DFT results

formula & space group & system & method & remark & result \\
\hline
SrHg$_{3}$ & No. 194 & r²SCAN geometry & r2SCAN + Boltzmann transport with a constant relaxation time & this method missed its lab check on Hall coefficients for a constant mean free path; a component's sign depends on the scattering that is assumed & ordinary low-field Hall coefficient R$_{H}$ for B ∥ a at 295 K (negative for electrons) -2.88 ×10⁻¹⁰ m³/C; 295 K low-field ordinary Hall coefficient (B along c, electrons negative, holes positive) -0.101 ×10⁻¹⁰ m³/C; directional mean of the ordinary Hall coefficient for ω$_{cτ}$ ≪ 1 at 295 K (R$_{H}$ < 0 for electrons) -1.95 ×10⁻¹⁰ m³/C \\
Ti$_{2}$Sn$_{3}$ & No. 64 & r2SCAN-optimized geometry with lattice parameters a < c < b & r2SCAN with spin–orbit coupling + Boltzmann transport with a constant relaxation time & the same calculation in r2SCAN missed its lab check on Hall coefficients for a constant mean free path; the mean Hall coefficient's sign depends on the scattering that is assumed; so anisotropic that a polycrystal's value can lie far from the mean & ordinary low-field Hall coefficient R$_{H}$ for B ∥ a at 295 K (negative for electrons) -2.12 ×10⁻¹⁰ m³/C; ordinary R$_{H}$ at 295 K (H ∥ b, low-field limit, negative if electron-like) -4.56 ×10⁻¹⁰ m³/C; 295 K low-field ordinary Hall coefficient (B along c, electrons negative, holes positive) -14.5 ×10⁻¹⁰ m³/C; directional mean of the ordinary Hall coefficient for ω$_{cτ}$ ≪ 1 at 295 K (R$_{H}$ < 0 for electrons) -7.06 ×10⁻¹⁰ m³/C \\
Sc$_{4}$Rh$_{7}$Ge$_{6}$ & No. 229 & r²SCAN geometry & r2SCAN with spin–orbit coupling + Boltzmann transport with a constant relaxation time & the same calculation in r2SCAN missed its lab check on Hall coefficients for a constant mean free path & ordinary R$_{H}$ (295 K, B → 0) 0.692 ×10⁻¹⁰ m³/C \\
C15 TaBe$_{2}$ & - & r²SCAN geometry & PBEsol + Boltzmann transport with a constant relaxation time & the same calculation in r2SCAN missed its lab check on Hall coefficients for a constant mean free path; the mean Hall coefficient's sign depends on the scattering that is assumed & ordinary R$_{H}$ (295 K, B → 0) -1.46 ×10⁻¹⁰ m³/C \\
HfAuGa & No. 187 & r²SCAN geometry & r2SCAN with spin–orbit coupling + Boltzmann transport with a constant mean free path & the same calculation in r2SCAN missed its lab check; the mean Hall coefficient's sign depends on the scattering that is assumed & ordinary low-field Hall coefficient R$_{H}$ for B ∥ a at 295 K (negative for electrons) -19.0 ×10⁻¹⁰ m³/C; 295 K low-field ordinary Hall coefficient (B along c, electrons negative, holes positive) 23.0 ×10⁻¹⁰ m³/C; directional mean of the ordinary Hall coefficient for ω$_{cτ}$ ≪ 1 at 295 K (R$_{H}$ < 0 for electrons) -4.99 ×10⁻¹⁰ m³/C \\
Li$_{2}$PdAl & No. 216 & r²SCAN geometry & r2SCAN with spin–orbit coupling + Boltzmann transport with a constant mean free path & the same calculation in r2SCAN missed its lab check; the mean Hall coefficient's sign depends on the scattering that is assumed & ordinary R$_{H}$ (295 K, B → 0) -0.067 ×10⁻¹⁰ m³/C \\
testibiopalladite (PdSbTe) & - & r²SCAN geometry & PBEsol + Boltzmann transport with a constant relaxation time & the same calculation in r2SCAN missed its lab check on Hall coefficients for a constant mean free path; the mean Hall coefficient's sign depends on the scattering that is assumed & ordinary R$_{H}$ (295 K, B → 0) -1.75 ×10⁻¹⁰ m³/C \\
La$_{2}$H$_{5}$ & No. 141 & r²SCAN geometry & PBEsol + Boltzmann transport with a constant relaxation time & the same calculation in r2SCAN missed its lab check on Hall coefficients for a constant mean free path; the mean Hall coefficient's sign depends on the scattering that is assumed & ordinary low-field Hall coefficient R$_{H}$ for B ∥ a at 295 K (negative for electrons) 0.316 ×10⁻¹⁰ m³/C; 295 K low-field ordinary Hall coefficient (B along c, electrons negative, holes positive) 12.8 ×10⁻¹⁰ m³/C; directional mean of the ordinary Hall coefficient for ω$_{cτ}$ ≪ 1 at 295 K (R$_{H}$ < 0 for electrons) 4.49 ×10⁻¹⁰ m³/C \\
anyuiite (AuPb$_{2}$) & - & r²SCAN geometry & r2SCAN + Boltzmann transport with a constant relaxation time & this method missed its lab check on Hall coefficients for a constant mean free path & ordinary low-field Hall coefficient R$_{H}$ for B ∥ a at 295 K (negative for electrons) -1.51 ×10⁻¹⁰ m³/C; 295 K low-field ordinary Hall coefficient (B along c, electrons negative, holes positive) 1.32 ×10⁻¹⁰ m³/C; directional mean of the ordinary Hall coefficient for ω$_{cτ}$ ≪ 1 at 295 K (R$_{H}$ < 0 for electrons) -0.564 ×10⁻¹⁰ m³/C \\
TaTe$_{4}$ & No. 124 & r²SCAN geometry & r2SCAN + Boltzmann transport with a constant relaxation time & this method missed its lab check on Hall coefficients for a constant mean free path; without dispersion, so weakly bound layers or chains may lie too far apart; so anisotropic that a polycrystal's value can lie far from the mean & ordinary low-field Hall coefficient R$_{H}$ for B ∥ a at 295 K (negative for electrons) -6.55 ×10⁻¹⁰ m³/C; 295 K low-field ordinary Hall coefficient (B along c, electrons negative, holes positive) -34.3 ×10⁻¹⁰ m³/C; directional mean of the ordinary Hall coefficient for ω$_{cτ}$ ≪ 1 at 295 K (R$_{H}$ < 0 for electrons) -15.8 ×10⁻¹⁰ m³/C \\
Zr$_{2}$Be$_{17}$ & No. 166 & r²SCAN geometry & LAK + Boltzmann transport with a constant mean free path & the same calculation in r2SCAN missed its lab check & ordinary low-field Hall coefficient R$_{H}$ for B ∥ a at 295 K (negative for electrons) 1.60 ×10⁻¹⁰ m³/C; 295 K low-field ordinary Hall coefficient (B along c, electrons negative, holes positive) 0.831 ×10⁻¹⁰ m³/C; directional mean of the ordinary Hall coefficient for ω$_{cτ}$ ≪ 1 at 295 K (R$_{H}$ < 0 for electrons) 1.34 ×10⁻¹⁰ m³/C \\
TiSnSb & No. 70 & r2SCAN-relaxed structure, a < b < c & r2SCAN with spin–orbit coupling + Boltzmann transport with a constant mean free path & the same calculation in r2SCAN missed its lab check; the mean Hall coefficient's sign depends on the scattering that is assumed & ordinary low-field Hall coefficient R$_{H}$ for B ∥ a at 295 K (negative for electrons) 4.96 ×10⁻¹⁰ m³/C; ordinary R$_{H}$ at 295 K (H ∥ b, low-field limit, negative if electron-like) -2.35 ×10⁻¹⁰ m³/C; 295 K low-field ordinary Hall coefficient (B along c, electrons negative, holes positive) 1.75 ×10⁻¹⁰ m³/C; directional mean of the ordinary Hall coefficient for ω$_{cτ}$ ≪ 1 at 295 K (R$_{H}$ < 0 for electrons) 1.46 ×10⁻¹⁰ m³/C \\
LaBi & Fm-3m & r2SCAN structure & HSE06 + Boltzmann transport with a constant relaxation time & the same calculation in r2SCAN missed its lab check on Hall coefficients for a constant mean free path; without dispersion, so weakly bound layers or chains may lie too far apart; its Fermi surface is small, so slight doping could change this greatly; the mean Hall coefficient's sign depends on the scattering that is assumed & ordinary R$_{H}$ (295 K, B → 0) -34.8 ×10⁻¹⁰ m³/C \\
half-Heusler MgNiSb & - & r²SCAN geometry & PBEsol + Boltzmann transport with a constant mean free path & the same calculation in r2SCAN missed its lab check & ordinary R$_{H}$ (295 K, B → 0) 2.07 ×10⁻¹⁰ m³/C \\
ZrCu$_{2}$Zn & No. 225 & r²SCAN geometry & HSE06 + Boltzmann transport with a constant mean free path & the same calculation in r2SCAN missed its lab check & ordinary R$_{H}$ (295 K, B → 0) 3.81 ×10⁻¹⁰ m³/C \\
Bi9I2 & P21/m & r2SCAN structure, axes b < a < c & PBEsol + Boltzmann transport with a constant relaxation time & the same calculation in r2SCAN missed its lab check on Hall coefficients for a constant mean free path; without dispersion, so weakly bound layers or chains may lie too far apart; the mean Hall coefficient's sign depends on the scattering that is assumed; so anisotropic that a polycrystal's value can lie far from the mean & directional mean of the ordinary Hall coefficient for ω$_{cτ}$ ≪ 1 at 295 K (R$_{H}$ < 0 for electrons) -9.95 ×10⁻¹⁰ m³/C \\
SrZn2 & Imma & r2SCAN structure, axes a < c < b & LAK + Boltzmann transport with a constant relaxation time & the same calculation in r2SCAN missed its lab check on Hall coefficients for a constant mean free path; a component's sign depends on the scattering that is assumed & ordinary low-field Hall coefficient R$_{H}$ for B ∥ a at 295 K (negative for electrons) -3.43 ×10⁻¹⁰ m³/C; ordinary R$_{H}$ at 295 K (H ∥ b, low-field limit, negative if electron-like) 4.91 ×10⁻¹⁰ m³/C; 295 K low-field ordinary Hall coefficient (B along c, electrons negative, holes positive) 4.50 ×10⁻¹⁰ m³/C; directional mean of the ordinary Hall coefficient for ω$_{cτ}$ ≪ 1 at 295 K (R$_{H}$ < 0 for electrons) 1.99 ×10⁻¹⁰ m³/C \\
Rb$_{2}$SbBr$_{6}$ & No. 225 & r²SCAN geometry & LAK + Boltzmann transport with a constant relaxation time & the same calculation in r2SCAN missed its lab check on Hall coefficients for a constant mean free path; without dispersion, so weakly bound layers or chains may lie too far apart & ordinary R$_{H}$ (295 K, B → 0) -10.5 ×10⁻¹⁰ m³/C \\
LuNi$_{4}$Sn & No. 216 & r²SCAN geometry & LAK + Boltzmann transport with a constant relaxation time & the same calculation in r2SCAN missed its lab check on Hall coefficients for a constant mean free path & ordinary R$_{H}$ (295 K, B → 0) 2.47 ×10⁻¹⁰ m³/C \\
CaMgPb & No. 62 & at the r2SCAN equilibrium geometry, lattice constants ordered b < a < c & r2SCAN + Boltzmann transport with a constant relaxation time & this method missed its lab check on Hall coefficients for a constant mean free path; its Fermi surface is small, so slight doping could change this greatly & ordinary low-field Hall coefficient R$_{H}$ for B ∥ a at 295 K (negative for electrons) -97.0 ×10⁻¹⁰ m³/C; ordinary R$_{H}$ at 295 K (H ∥ b, low-field limit, negative if electron-like) 688 ×10⁻¹⁰ m³/C; 295 K low-field ordinary Hall coefficient (B along c, electrons negative, holes positive) 601 ×10⁻¹⁰ m³/C; directional mean of the ordinary Hall coefficient for ω$_{cτ}$ ≪ 1 at 295 K (R$_{H}$ < 0 for electrons) 397 ×10⁻¹⁰ m³/C \\
CaPd$_{2}$As$_{2}$ & No. 139 & r²SCAN geometry & r2SCAN with spin–orbit coupling + Boltzmann transport with a constant relaxation time & the same calculation in r2SCAN missed its lab check on Hall coefficients for a constant mean free path & ordinary low-field Hall coefficient R$_{H}$ for B ∥ a at 295 K (negative for electrons) -0.268 ×10⁻¹⁰ m³/C; 295 K low-field ordinary Hall coefficient (B along c, electrons negative, holes positive) -0.287 ×10⁻¹⁰ m³/C; directional mean of the ordinary Hall coefficient for ω$_{cτ}$ ≪ 1 at 295 K (R$_{H}$ < 0 for electrons) -0.274 ×10⁻¹⁰ m³/C \\
Ni2CuSn & Fm-3m & r2SCAN structure & HSE06 + Boltzmann transport with a constant mean free path & the same calculation in r2SCAN missed its lab check; the lattice has imaginary phonons at 295 K in one or more functionals & ordinary R$_{H}$ (295 K, B → 0) 0.093 ×10⁻¹⁰ m³/C \\
Zr$_{3}$Al$_{2}$ & No. 136 & r²SCAN geometry & PBEsol + Boltzmann transport with a constant relaxation time & the same calculation in r2SCAN missed its lab check on Hall coefficients for a constant mean free path; so anisotropic that a polycrystal's value can lie far from the mean & ordinary low-field Hall coefficient R$_{H}$ for B ∥ a at 295 K (negative for electrons) 1.71 ×10⁻¹⁰ m³/C; 295 K low-field ordinary Hall coefficient (B along c, electrons negative, holes positive) 3.44 ×10⁻¹⁰ m³/C; directional mean of the ordinary Hall coefficient for ω$_{cτ}$ ≪ 1 at 295 K (R$_{H}$ < 0 for electrons) 2.28 ×10⁻¹⁰ m³/C \\
Nb$_{3}$B$_{4}$ & No. 71 & r2SCAN-relaxed structure, a < b < c & HSE06 + Boltzmann transport with a constant mean free path & the same calculation in r2SCAN missed its lab check & ordinary low-field Hall coefficient R$_{H}$ for B ∥ a at 295 K (negative for electrons) -2.46 ×10⁻¹⁰ m³/C; ordinary R$_{H}$ at 295 K (H ∥ b, low-field limit, negative if electron-like) 0.138 ×10⁻¹⁰ m³/C; 295 K low-field ordinary Hall coefficient (B along c, electrons negative, holes positive) -1.41 ×10⁻¹⁰ m³/C; directional mean of the ordinary Hall coefficient for ω$_{cτ}$ ≪ 1 at 295 K (R$_{H}$ < 0 for electrons) -1.24 ×10⁻¹⁰ m³/C \\